Calculated properties

[r2SCAN on HSE06 geometries] alpha-Al2O3 (R-3c), interstitial W, charge +1, spin 1/2, about Ci symmetry, nucleus: O with 4 Al at 1.87 to 2.14 Å and 1 W at 2.15 Å, 2.15 Å from the atom with the most spin, mean of 2 alike: quadrupole coupling eQVzz/h of ¹⁷O = 1.69 MHz, net spin on the atom (in its Voronoi cell) = 0.024 electrons